{"compound": "GaAlTe2", "system": "sheet, -1.6% biaxial strain in its plane", "method": "PBEsol+SOC", "remark": "doubtful", "ionization energy [eV]": 5.02}
{"compound": "tin zinc sulfide SnZnS2", "system": "sheet", "method": "SCAN", "remark": "doubtful", "ionization energy [eV]": 6.23}
{"compound": "WSeTe", "system": "sheet", "method": "PBE0@PBE", "remark": "doubtful", "ionization energy [eV]": 5.87}
{"compound": "MnBiSbSe4", "system": "sheet", "method": "DFT-PBEsol", "ionization energy [eV]": 4.85}
{"compound": "Bi4Sb2S9", "system": "sheet", "method": "DFT-PBE", "ionization energy [eV]": 6.32}
{"compound": "BiAsS3", "system": "sheet", "method": "DFT-PBE", "ionization energy [eV]": 6.18}
{"compound": "CdMnCl4", "system": "sheet, +2.4% biaxial strain in its plane", "method": "DFT-r2SCAN", "ionization energy [eV]": 6.98}
{"compound": "GeSSe", "system": "sheet, biaxially strained in plane by +3%", "method": "DFT-HSE06", "remark": "doubtful", "ionization energy [eV]": 6.90}
{"compound": "Sn3Se4S2", "system": "sheet, uniaxially strained in-plane by -2%, normal to a shortest lattice vector", "method": "DFT-PBE", "ionization energy [eV]": 6.13}
{"compound": "WTe2", "system": "sheet, -0.75% biaxial strain in its plane", "method": "DFT-PBE", "ionization energy [eV]": 4.66}
{"compound": "HfSnS2Se2", "system": "sheet, +1.5% uniaxial strain along a shortest lattice vector", "method": "DFT-r2SCAN", "remark": "doubtful", "ionization energy [eV]": 6.35}
{"compound": "LaLuGeI2", "system": "sheet, biaxially strained in plane by -1.2%", "method": "DFT-PBE", "remark": "doubtful", "ionization energy [eV]": 4.43}
{"compound": "SnGeS2Se2", "system": "sheet, uniaxial strain εxx = +2%, x ∥ shortest lattice vector", "method": "DFT-PBEsol", "ionization energy [eV]": 5.97}
{"compound": "W2MoS4Se2", "system": "sheet", "method": "DFT-PBEsol", "remark": "doubtful", "ionization energy [eV]": 5.87}
{"compound": "Hf2TiS3Se3", "system": "sheet, +2% biaxial strain in its plane", "method": "DFT-PBE", "ionization energy [eV]": 5.82}
{"compound": "InSbSeTe2", "system": "sheet", "method": "HSE03", "remark": "doubtful", "ionization energy [eV]": 5.21}
{"compound": "Zr2SSe3", "system": "sheet", "method": "RPBE", "ionization energy [eV]": 5.67}
{"compound": "PtAsF", "system": "sheet, uniaxially strained in-plane by +0.75%, normal to a shortest lattice vector", "method": "DFT (LDA)", "remark": "doubtful", "ionization energy [eV]": 6.37}
{"compound": "Sn2CO2", "system": "sheet, biaxially strained in plane by +1.5%", "method": "HSE06@PBE", "ionization energy [eV]": 7.91}
{"compound": "Pb2SSe", "system": "sheet, uniaxially strained in-plane by +1%, normal to a shortest lattice vector", "method": "HSE06@PBE", "remark": "doubtful", "ionization energy [eV]": 4.73}
{"compound": "tungsten sulfide WS2", "system": "sheet", "method": "DFT-PBEsol", "ionization energy [eV]": 5.73}
{"compound": "GaAsP2", "system": "sheet, uniaxial strain εxx = +1.5%, x ∥ shortest lattice vector", "method": "HSE06@PBE", "remark": "doubtful", "ionization energy [eV]": 6.15}
{"compound": "Ge2SeTe", "system": "sheet", "method": "DFT (LDA)", "ionization energy [eV]": 4.31}
{"compound": "TiPt2S2Se4", "system": "sheet", "method": "DFT (LDA)", "remark": "doubtful", "ionization energy [eV]": 5.80}
{"compound": "InBCO", "system": "sheet", "method": "DFT-HSE06", "remark": "doubtful", "ionization energy [eV]": 8.26}
{"compound": "manganese sulfide MnS2", "system": "sheet", "method": "DFT-r2SCAN", "remark": "not the ground state; doubtful", "ionization energy [eV]": 6.02}
{"compound": "GaGe2SbS5", "system": "sheet", "method": "DFT-r2SCAN", "remark": "doubtful", "ionization energy [eV]": 5.00}
{"compound": "Mo2S3Se", "system": "sheet, +1% biaxial strain in its plane", "method": "HSE06@PBE", "remark": "doubtful", "ionization energy [eV]": 5.70}
{"compound": "AsNbSe4", "system": "sheet", "method": "DFT-r2SCAN", "remark": "doubtful", "ionization energy [eV]": 5.51}
{"compound": "Bi2Sb4Se6Te3", "system": "sheet, -2.4% biaxial strain in its plane", "method": "PBE+D3(BJ)", "ionization energy [eV]": 5.47}
{"compound": "BiVTe3", "system": "sheet, on the lattice of BiSbTe3", "method": "HSE03", "remark": "doubtful", "ionization energy [eV]": 5.32}
{"compound": "GeSb2Se2Te2", "system": "sheet, -1.5% biaxial strain in its plane", "method": "DFT-PBE", "remark": "doubtful", "ionization energy [eV]": 5.56}